Calculated properties

Compound & Space group & Case & Functional & Smallest in absolute value of the three ⁹Be principal hyperfine couplings [MHz] & Middle in absolute value of the three ⁹Be principal hyperfine couplings [MHz] & Largest in absolute value of the three ⁹Be principal hyperfine couplings [MHz] \\
\hline
carbon & Fd$\bar{3}$m & Be–Mg complex (Be$_\text{C}$–Mg$_\text{C}$), charge -1, spin 1/2, about Cs symmetry, nucleus: Be with 6 C at 1.62 to 1.92 Å and 1 Mg at 1.91 Å, part of the defect, 3.43 Å from the atom with the most spin & HSE06 & 0.29 & 0.65 & 0.98 \\